Simulation summary

compound  symmetry  theory  result
Ni7PdS16  R-3  DFT (r2SCAN)  net moment 0.0 μB/atom
NiV2O6  P-1  r²SCAN+rVV10  energy of formation -2.3 eV/atom